According to DFT-r2SCAN, orthorhombic BaCuAs2 (barium copper arsenide) in Fmm2 has a mean interband ε2 from 800 to 2500 nm of 11. At the DFT-r2SCAN level, monoclinic Na3Ca(CO3)(PO4) in P21/m shows a volume of 12.5 Å³/atom. At the r2SCAN+rVV10 level, orthorhombic C2H3ClOS in Pnma shows a mean electron mass of 6.70 m_e. At the r2SCAN+U level, CaMo3O(PO4)3 in P21/m shows a log moment slope with log volume of 0.07 and a hydrostatic bulk modulus of 65.5 GPa. According to DFT-r2SCAN, orthorhombic LiLaTh2N4 (lithium lanthanum thorium nitride) in Cmcm has a hole mass (along a) of 0.63 m_e, a hole mass (along b) of 0.85 m_e and a hole mass (along c) of 2.5 m_e. At the DFT-r2SCAN level, tetragonal Ni2W(CN)8 in I4/mcm shows a field gradient Vzz (C) of -5.04 ×10²¹ V/m², a field gradient's asymmetry (C) of 0.12, a field gradient Vzz (N) of -3.27 ×10²¹ V/m², a field gradient's asymmetry (N) of 0.48, a quadrupole coupling size (N) of 1.62 MHz and a highest NQR line (N) of 1.41 MHz. According to r2SCAN+rVV10, Co2VS3 in P21/m has a shear modulus of 26.4 GPa, a Young's modulus of 64.5 GPa, a Poisson ratio of 0.22, a density of 4.34 g/cm³, a hydrostatic bulk modulus of 30.1 GPa and a universal anisotropy index of 5.9. At the DFT-r2SCAN level, tetragonal Mg5AuIn4 intermetallic in P4/mmm (remark: metallic, and in good metals electrons carry most of the heat) shows a bulk over shear modulus of 3.32, a longitudinal sound speed of 3.48 km/s, a transverse sound speed of 1.61 km/s, a mean sound speed of 1.82 km/s, a Debye temperature of 194 K and a minimum lattice thermal conductivity of 0.48 W/(m K).